First-principles data

α-cristobalite SiO2(101) slab with 4.9 single Si–OH groups per square nanometer of surface, reaction Zr-O-H* + InMe3 → Zr-O-InMe2* + CH4 (next cycle's ligand exchange; following O-H* + ZrCl4 → O-ZrCl3* + HCl and then O-ZrCl3* + H2O → O-ZrCl2(OH)* + HCl and then O-ZrCl2(OH)* + H2O → O-ZrCl(OH)2* + HCl and then O-ZrCl(OH)2* + H2O → O-Zr(OH)3* + HCl; the grafted Zr is bonded to one O and one OH of the surface), lateral cell size 1.63 nm²
functional: rev-vdW-DF2//r2SCAN+rVV10
remark: r2SCAN+rVV10 missed its lab check on barriers; other bonds change too
reverse barrier (from the adsorbed products): 1.48 eV

amorphous In-Ga-Zn oxide (In:Ga:Zn = 1:4:1), O atom (bonded to 3 Ga and 1 Zn; 2.80 Å from the defect) at an O vacancy holding one H (charge +1; as H on metal; the missing O was bonded to 2 Ga and 1 Zn; nearest metals Ga at 1.9 Å, Ga at 1.9 Å, Zn at 2.3 Å, Zn at 3.6 Å and Zn at 3.7 Å)
functional: HSE06 on r2SCAN geometries
remark: such values missed their lab check; a learned potential made the glass
quadrupole coupling C_Q of ¹⁷O: -3.11 MHz

inward N transport at the C54-TiSi2(131) surface terminated by both Si and Ti, axes a < b < c, the most weakly bound atom of an adsorbed layer of 9.5 N atoms/nm² (7 per cell), with the others left on the surface, from its most stable site on the surface to that up to 2.15 Å deep
functional: BEEF-vdW + harmonic transition-state theory on rescaled rev-vdW-DF2 geometries and vibrations
remark: not checked against measurements; the layer reconstructs the surface, and other reconstructions may be lower; a lower route may have been missed
log10 of the rate constant in s⁻¹ (200 °C): -6.4
log10 of the rate constant in s⁻¹ (300 °C): -3.0
log10 of the rate constant in s⁻¹ (400 °C): -0.6

capacitor at V = 0 (film: wurtzite ZnO (0001), both electrodes: TiN (111) with N termination), 8-cation-layer monodomain film, rock-salt TiN electrodes strained to match it
functional: LDA on r2SCAN+rVV10 geometries
remark: the same calculation in HSE06 missed its lab check; an electrode reconstructed; an interface reacted; a band edge may be pinned at the Fermi level
electron barrier (interface that the polarization points away from): 0.38 eV
electron barrier (interface that the polarization points toward): 0.06 eV
hole barrier (interface that the polarization points away from): 0.38 eV
hole barrier (interface that the polarization points toward): 0.70 eV

beta-Si3N4, Ag_i center, charge -2, spin 1/2, about Cs symmetry, nucleus: Si with 4 N at 1.80 to 1.92 Å and 1 Si at 2.37 Å, with the most spin, mean of 2 alike
functional: r2SCAN on HSE06 geometries
remark: this charge is never the stable one; the isotropic part lacks core polarization
isotropic ²⁹Si hyperfine coupling a: -163 MHz
axial ²⁹Si hyperfine coupling b (A∥ = a + 2b): -23.7 MHz

AlH(CH3)2* → AlH(CH3)* + CH3* step on Al-terminated RuAl(100) already holding 11.2 CO* per nm², lateral cell area: 1.07 nm²
functional: rev-vdW-DF2
remark: this method puts whole depositions too far uphill; an adsorbed state may be short-lived; the layer rearranges into a higher form than its reference, and a lower one may exist
reaction energy (each species adsorbed separately): 0.75 eV

alpha-Al2O3, Ga_Al–N_O center, charge +2, C1 symmetry, atom: the defect's N, with 1 O and 3 Al as neighbours
functional: DFT (r2SCAN)
on-site force constant (stiffest axis, with all other atoms held): 25.2 eV/Å²
on-site force constant (middle axis, with all other atoms held): 17.7 eV/Å²
on-site force constant (softest axis, with all other atoms held): 9.52 eV/Å²

am-Ga2O3, O atom (bonded to 3 Ga; 3.49 Å from the defect) (the higher in coupling of 2 such) at interstitial H (charge -1; as H on metal; nearest metals Ga at 1.7 Å, Ga at 1.9 Å, Ga at 2.8 Å, Ga at 3.2 Å and Ga at 3.3 Å)
functional: HSE06 on r2SCAN geometries
remark: such values missed their lab check; a learned potential made the glass; usually not the lowest form at this charge
quadrupole coupling C_Q of ¹⁷O: 5.40 MHz

monoclinic ZrO2 (P21/c), Mg on Zr's site next to a vacancy of O, charge -1, spin 1/2, on the O site with 3 Zr at a mean 2.09 Å, about C1 symmetry, nucleus: Zr with 7 O at 2.06 to 2.27 Å, 3.4 Å from the atom with the most spin
functional: r2SCAN on HSE06 geometries
net spin on the atom (in its Voronoi cell): 0.010 electrons

Sn-for-Ru substitution in amorphous Ru50Zr50, average over sites
functional: PBEsol on r2SCAN geometries
remark: not checked against measurements; a learned potential made the glass
substitution energy (against bulk Sn and bulk Ru): -0.28 eV

TiSi2O6 in non-crystalline form, one H2O molecule
functional: transition-state theory on r2SCAN on r2SCAN+rVV10 geometries
remark: not checked against measurements; a learned potential made the glass; uncertain by an order of magnitude or more; a real film may be far more permeable; in some cells one of the path's saddles is unconfirmed, so the barrier may be too low, or a lower path may be missing
log10 of the permeability in mol/(m s Pa) (dilute gas, 200 °C, median over 5 cells): -19.6
log10 of the permeability in mol/(m s Pa) (dilute gas, 400 °C, median over 5 cells): -18.5
log10 of the permeability in mol/(m s Pa) (dilute gas, 900 °C, median over 5 cells): -17.1

P segregated to the coincidence interface between Mo(110) and N-terminated wurtzite AlN(000-1), A = 0.84 nm² per solute, coincidence lattice of 6:5 surface meshes, azimuthal rotation 19.5°, AlN strained by 1.4% and -0.6%
functional: DFT (r2SCAN)
remark: not checked against measurements; an idealized interface, with no sites tried inside the AlN
segregation energy from a substitutional site in bulk Mo (negative if bound) (most stable site): -1.58 eV